Simulation summary

PET-OMat-S (machine-learned potential) predicts that the (110) facet of B2 CoFe (film 12.1 angstroms in thickness) has a surface energy σ of 2.31 J m-2.
DFT-PBEsol gives the (110) facet of zinc-blende ZnSe (film 10.1 angstroms in thickness) a surface energy σ of 0.42 J m-2. Experimentally, it has a surface energy of 0.6 J/m² ((110) face, fracture energy, fracture experiments).
MACE-MPA-0 (machine-learned potential) predicts that the (10-10) facet of Li-Cd compound LiCd [R-3m, no. 166] (film 5.2 angstroms in thickness) has a surface energy σ of 0.55 J m-2.
DFT-r2SCAN predicts that the (11-20) surface of MgZn4S4Se [R3m] (7.7 Å film) has a surface energy σ of 0.51 J m-2.
MACE-MPA-0 (machine-learned potential) gives the (010) facet of Ag-Ni-Sn compound Ag2Ni3Sn2 [Cm, no. 8] (film 4.0 angstroms in thickness) a surface energy σ of 0.87 J m-2.
DFT-PBEsol predicts that the (11-20) facet of Mg3STe2 [P3m1, no. 156] (film 10.9 angstroms in thickness) has a surface energy σ of 0.33 J m-2.
DFT-PBE gives the (110) facet of Nb5CN4 [I4/m, no. 87] (film 14.8 angstroms in thickness) (remark: doubtful: it includes the strain energy of another functional's geometry) a surface energy σ of 1.50 J m-2.
MACE-MPA-0 (machine-learned potential) predicts that the (10-11) surface of ilmenite-type NaNbO3 [R-3] (4.5 Å film) has a surface energy σ of 0.61 J m-2.
DFT-PBEsol gives the (100) facet of ZrMoIr2Si2 (zirconium molybdenum iridium silicide) [Pmn2_1, no. 31] (film 7.6 angstroms in thickness) a surface energy σ of 2.89 J m-2.
MACE-MPA-0 (machine-learned potential) predicts that the (110) facet of D03 Fe3Ga (film 6.0 angstroms in thickness) has a surface energy σ of 1.87 J m-2.
DFT-PBEsol gives the (11-20) facet of TiTaSi2 (titanium tantalum silicide) [P-6m2, no. 187] (film 7.3 angstroms in thickness) a surface energy σ of 2.15 J m-2.
DFT-PBEsol gives the (100) facet of Ga-Ta compound Ga2Ta3 [P4/mbm, no. 127] (film 10.2 angstroms in thickness) a surface energy σ of 2.96 J m-2.
PET-MAD-S 1.6 (machine-learned potential) gives the (10-10) facet of hexagonal close-packed silver (film 12.4 angstroms in thickness) a surface energy σ of 0.95 J m-2. As measured, Ag (Fm-3m) has a mean surface energy of 1.12 J/m² (polycrystal).
PET-MAD-S 1.6 (machine-learned potential) gives the (010) facet of alumotantite (aluminum tantalate) (film 16.9 angstroms in thickness) a surface energy σ of 1.47 J m-2.
DFT-PBE gives the (0001) facet of magnesium metasilicate ilmenite (film 4.6 angstroms in thickness) a surface energy σ of 1.03 J m-2.
DFT-PBE gives the (010) surface of Lu2InAl2As [Amm2] (4.2 Å film) a surface energy σ of 0.95 J m-2.
DFT-PBEsol predicts that the (110) facet of B2 potassium chloride (film 8.1 angstroms in thickness) (remark: doubtful: it includes the strain energy of another functional's geometry) has a surface energy σ of 0.22 J m-2. Measurements on KCl (Fm-3m) find a surface energy of 0.11 J/m² (298 K).
MACE-MPA-0 (machine-learned potential) gives the (110) facet of HfSnS4 (hafnium tin sulfide) [Imma, no. 74] (film 10.4 angstroms in thickness) a surface energy σ of 0.40 J m-2.
DFT-PBE predicts that the (110) surface of Rb2SiF6 [Fm-3m] (12.2 Å film) has a surface energy σ of 0.17 J m-2.
DFT-PBEsol gives the (110) facet of Ag-Cu-Al compound AgCu2Al3 [P2/m, no. 10] (film 7.1 angstroms in thickness) a surface energy σ of 0.85 J m-2.
DFT-PBE gives the (100) facet of RuIrNiSi6 (ruthenium iridium nickel silicide) [Imm2, no. 44] (film 3.9 angstroms in thickness) (remark: doubtful: it includes the strain energy of another functional's geometry) a surface energy σ of 1.30 J m-2.
LAK predicts that the (110) facet of MgO (magnesium oxide) [Fm-3m, no. 225] (film 10.4 angstroms in thickness) (remark: doubtful: it includes the strain energy of another functional's geometry) has a surface energy σ of 2.47 J m-2. In the lab, MgO (Fm-3m) shows a surface energy of 1.2 J/m² (experimental).
DFT-PBE predicts that the (100) facet of Mg2SnO4 (magnesium orthostannate) [Pbam, no. 55] (film 7.8 angstroms in thickness) (remark: doubtful: it includes the strain energy of another functional's geometry) has a surface energy σ of 1.53 J m-2.
AM05 gives the (010) facet of CoCuSi2 (cobalt copper silicide) [Pmc2_1, no. 26] (film 5.6 angstroms in thickness) (remark: doubtful: it includes the strain energy of another functional's geometry) a surface energy σ of 1.99 J m-2.